Formula & System & Functional & Site spin magnetisation (Voronoi-cell integration) [electrons] \\
\hline
monoclinic HfO$_{2}$ & Lu$_{Hf}$-Sn$_{Hf}$ complex, charge +1, spin 1, about C1 symmetry, nucleus: Lu with 7 O at 2.19 to 2.38 Å, part of the defect, 2.23 Å from the atom with the most spin & r2SCAN on HSE06 geometries & 0.019 \\